{"compound": "InAu3Sc2", "space_group": "P-3m1, No. 164", "method": "DFT-r2SCAN", "total DOS at the Fermi energy calculated with SOC [per eV per atom]": 0.53}